Calculated properties

crystal & system & functional & remark & result \\
\hline
amorphous GaZnO_x (Ga/Zn = 5/1) & Ga atom (bonded to 4 O; 3.28 Å from the defect) at an O vacancy (charge 0; the missing O was bonded to 3 Ga; nearest metals Ga at 1.6 Å, Ga at 1.7 Å, Ga at 2.3 Å, Ga at 3.2 Å and Ga at 3.3 Å) & HSE06 on r2SCAN geometries & such values missed their lab check; a learned potential made the glass; includes a lasting rearrangement of the glass & quadrupole coupling C_Q of ⁷¹Ga -20.9 MHz \\
amorphous GaZnO_x (Ga/Zn = 2/1) & Ga atom (bonded to 5 O; to 4 O without the defect; 2.41 Å from the defect) at interstitial H (charge -1; as a hydroxyl; nearest metals Ga at 2.4 Å, Zn at 2.5 Å, Zn at 3.1 Å, Ga at 3.1 Å and Zn at 3.2 Å) & LAK on r2SCAN geometries & such values missed their lab check; a learned potential made the glass; it may ionize in a larger cell; metals trap two of the electrons & quadrupole coupling C_Q of ⁷¹Ga 14.4 MHz \\
amorphous mixed oxide of indium, gallium and zinc in the atomic proportions 1:4:1 & Ga atom (neighbours O at 1.89, 1.93, 1.98, 1.99 and 2.00 Å; nearest metal Ga at 2.86 Å; 2.42 Å from the defect) at interstitial H (charge +1; as a hydroxyl; nearest metals Ga at 2.4 Å, In at 2.8 Å, Ga at 2.8 Å, Ga at 3.0 Å and In at 3.1 Å) & HSE06 on r2SCAN geometries & such values missed their lab check; a learned potential made the glass & quadrupole coupling C_Q of ⁷¹Ga 12.4 MHz; field-gradient asymmetry η 0.66 \\
amorphous Ga2O3 & Ga atom (with a share of the trapped electrons; neighbours O at 1.95, 1.97 and 2.05 Å; nearest metal Ga at 2.46 Å; 1.43 Å from the defect) at an O vacancy (charge 0; the missing O was bonded to 3 Ga; nearest metals Ga at 1.4 Å, Ga at 1.5 Å, Ga at 2.8 Å, Ga at 3.2 Å and Ga at 3.3 Å) & LAK on r2SCAN geometries & such values missed their lab check; a learned potential made the glass & quadrupole coupling C_Q of ⁷¹Ga 34.4 MHz; field-gradient asymmetry η 0.77 \\
amorphous InGaO_x (In/Ga = 1/5) & Ga atom (bonded to 4 O at 1.82 to 1.89 Å) (the 5th highest in coupling of 5 such), pristine, quenched model 6 & DFT-r2SCAN & such values missed their lab check; a learned potential made the glass & quadrupole coupling C_Q of ⁷¹Ga -17.8 MHz; field-gradient asymmetry η 0.78 \\
a-InGaZnO$_{4}$ & Ga atom (bonded to 4 O; to 5 O without the defect; 2.02 Å from the defect) at an O vacancy with one H 2.3 Å away (charge +1; as H on metal; the missing O was bonded to 1 In, 1 Ga and 2 Zn; the metals nearest to the vacant site are Ga at 2.0 Å, Zn at 2.2 Å, Zn at 2.4 Å, In at 3.0 Å and Ga at 3.1 Å) & HSE06 on r2SCAN geometries & such values missed their lab check; a learned potential made the glass & quadrupole coupling C_Q of ⁷¹Ga 33.6 MHz \\
amorphous InGaO_x (In/Ga = 1/2) & Ga atom (bonded to 4 O; 3.64 Å from the defect) at an O vacancy with two H 3.5 and 4.1 Å away (charge 0; as two H on metals; the missing O was bonded to 1 In and 2 Ga; the metals nearest to the vacant site are Ga at 2.0 Å, In at 2.0 Å, Ga at 2.3 Å, In at 3.0 Å and In at 3.5 Å) & HSE06 on r2SCAN geometries & such values missed their lab check; a learned potential made the glass & quadrupole coupling C_Q of ⁷¹Ga -20.1 MHz \\
amorphous mixed oxide of indium, gallium and zinc in the atomic proportions 1:3:2 & Ga atom (bonded to 4 O; 3.55 Å from the defect) (the higher in coupling of 2 such) at interstitial H (charge +1; as a hydroxyl; nearest metals Zn at 2.4 Å, In at 2.5 Å, Zn at 2.6 Å, Ga at 2.8 Å and Zn at 3.5 Å) & HSE06 on r2SCAN geometries & such values missed their lab check; a learned potential made the glass & quadrupole coupling C_Q of ⁷¹Ga 11.6 MHz \\
amorphous GaZnO_x (Ga/Zn = 1/2) & Ga atom (bonded to 5 O; 3.40 Å from the defect) at an O vacancy holding one H (charge +1; as H on metal; the missing O was bonded to 4 Zn; nearest metals Zn at 1.7 Å, Zn at 2.0 Å, Zn at 2.2 Å, Zn at 2.7 Å and Zn at 3.2 Å) & LAK on r2SCAN geometries & such values missed their lab check; a learned potential made the glass & quadrupole coupling C_Q of ⁷¹Ga 23.2 MHz \\
amorphous mixed oxide of indium, gallium and zinc in the atomic proportions 3:2:1 & Ga atom (bonded to 4 O at 1.83 to 1.90 Å), pristine, quenched model 3 & HSE06 on r2SCAN geometries & such values missed their lab check; a learned potential made the glass & quadrupole coupling C_Q of ⁷¹Ga -18.4 MHz \\
amorphous GaZnO_x (Ga/Zn = 1/1) & Ga atom (bonded to 5 O; 3.50 Å from the defect) at an O vacancy (charge 0; the missing O was bonded to 1 Ga and 3 Zn; nearest metals Zn at 1.6 Å, Zn at 1.6 Å, Zn at 1.9 Å, Ga at 2.2 Å and Ga at 3.2 Å) & DFT-r2SCAN & such values missed their lab check; a learned potential made the glass & quadrupole coupling C_Q of ⁷¹Ga -8.9 MHz; field-gradient asymmetry η 0.87 \\
amorphous InGaO_x (In/Ga = 2/1) & Ga atom (bonded to 5 O; 3.56 Å from the defect) at an O vacancy holding one H (charge +1; as H on metal; the missing O was bonded to 2 In and 1 Ga; nearest metals In at 1.9 Å, Ga at 2.0 Å, In at 2.5 Å, In at 3.4 Å and In at 3.4 Å) & DFT-r2SCAN & such values missed their lab check; a learned potential made the glass & quadrupole coupling C_Q of ⁷¹Ga 13.8 MHz; field-gradient asymmetry η 0.61 \\
amorphous mixed oxide of indium, gallium and zinc in the atomic proportions 1:2:1 & Ga atom (bonded to 5 O at 1.86 to 2.04 Å), pristine, quenched model 8 & HSE06 on r2SCAN geometries & such values missed their lab check; a learned potential made the glass & quadrupole coupling C_Q of ⁷¹Ga 9.7 MHz \\
amorphous In-Ga-Zn oxide (In:Ga:Zn = 2:3:1) & Ga atom (bonded to 4 O at 1.81 to 1.85 Å), defect-free, quenched sample 7 & HSE06 on r2SCAN geometries & such values missed their lab check; a learned potential made the glass & quadrupole coupling C_Q of ⁷¹Ga 17.8 MHz \\
amorphous mixed oxide of indium, gallium and zinc in the atomic proportions 2:1:3 & Ga atom (bonded to 4 O; to 5 O without the defect; 3.84 Å from the defect) at an O vacancy (charge +2; the missing O was bonded to 3 In and 1 Zn; nearest metals In at 2.1 Å, In at 2.4 Å, In at 2.7 Å, Zn at 2.8 Å and Zn at 3.4 Å) & DFT-r2SCAN & such values missed their lab check; a learned potential made the glass; includes a lasting rearrangement of the glass & quadrupole coupling C_Q of ⁷¹Ga 23.6 MHz; field-gradient asymmetry η 0.42 \\
amorphous In-Ga oxide (In:Ga = 1:1) & Ga atom (bonded to 5 O; 2.59 Å from the defect) at interstitial H (charge -1; as a hydroxyl; nearest metals Ga at 2.6 Å, In at 2.7 Å, In at 2.9 Å, In at 2.9 Å and Ga at 2.9 Å) & DFT-r2SCAN & such values missed their lab check; a learned potential made the glass; metals trap two of the electrons, and in HSE06 such forms are almost never as stable as charge +1 & quadrupole coupling C_Q of ⁷¹Ga -9.7 MHz; field-gradient asymmetry η 0.17 \\
amorphous mixed oxide of indium, gallium and zinc in the atomic proportions 5:1:3 & Ga atom (bonded to 5 O; 2.37 Å from the defect) at interstitial H (charge -1; as H on metal; nearest metals Zn at 1.7 Å, Zn at 1.9 Å, In at 2.3 Å, Ga at 2.4 Å and Zn at 3.1 Å) & LAK on r2SCAN geometries & such values missed their lab check; a learned potential made the glass; usually not the lowest form at this charge & quadrupole coupling C_Q of ⁷¹Ga 21.4 MHz \\
amorphous mixed oxide of indium, gallium and zinc in the atomic proportions 1:1:2 & Ga atom (bonded to 4 O; 3.42 Å from the defect) at interstitial H (charge -1; as H on metal; nearest metals Zn at 1.6 Å, In at 1.9 Å, Ga at 2.5 Å, Ga at 3.0 Å and Ga at 3.4 Å) & LAK on r2SCAN geometries & such values missed their lab check; a learned potential made the glass; usually not the lowest form at this charge; includes a lasting rearrangement of the glass; the sign means little, as η is near 1 & quadrupole coupling C_Q of ⁷¹Ga 10.3 MHz \\